DFT results

When VMoGe<sub>3</sub>As (Cm) is calculated with r2SCAN+SOC, the energy of formation is -0.10 eV/atom.
When C<sub>10</sub>H<sub>6</sub>Cl<sub>2</sub>N<sub>2</sub>O<sub>4</sub> (P-1) is calculated with rVV10, the energy of formation is -0.35 eV/atom.
We ran PBEsol on TiMo<sub>3</sub>V<sub>2</sub>N<sub>6</sub> (P3m1) and found that its energy of formation is -1.04 eV/atom.
We ran PET-OMAD-S (machine-learned potential) on Mo<sub>3</sub>Ir<sub>2</sub> (P4/mmm) and found that its energy of formation is -0.16 eV/atom.
When Mn2Hg5Ga (Pbam) is calculated with MS0 (remark: not the ground state; doubtful: it includes the strain energy of another functional's geometry), the energy of formation is 0.05 eV/atom.
When Cd<sub>5</sub>PbS<sub>5</sub>Te (P3m1) is calculated with PBEsol, the energy of formation is -0.49 eV/atom.
We ran BLYP on Zr<sub>6</sub>Zn<sub>7</sub> (R-3m) (remark: doubtful: it includes the strain energy of another functional's geometry) and found that its energy of formation is -0.20 eV/atom.
When AcInOS<sub>2</sub> (P4/nmm) is calculated with SCAN+rVV10 (remark: doubtful: it includes the strain energy of another functional's geometry), the energy of formation is -2.14 eV/atom.